With r²SCAN (Freysoldt), we obtain for a 4-fold vacancy next to a single Al atom in polar HfO2 (Δμ(O) = −2 eV) (remark: Fermi level 2 eV below the conduction edge) a formation energy (E_form) of 4.34 eV.